{"formula": "Cd2PbS3", "sg": "I4/mmm", "xc": "r2SCAN meta-GGA", "average volume per atom [Å³ per atom]": 22.5}